Simulation summary

When tetragonal Sr2TiNbO6 (I4/m, no. 87) is calculated with HSE, the calculated E_gap is 0.00 eV.